Calculated properties

hexagonal Al2Ni3Ca [P6/mmm], under 2 GPa
functional: HSE
calculated bandgap energy: 0.00 eV